Simulation summary

crystal & space group & method & cell volume per atom [Å³ per atom] \\
\hline
monoclinic Mg$_2$Zn$_2$CdO$_5$ & No. 8 & LDA & 12.4 \\
Sr2ZrTiO6 & I4/m & LDA & 12.4 \\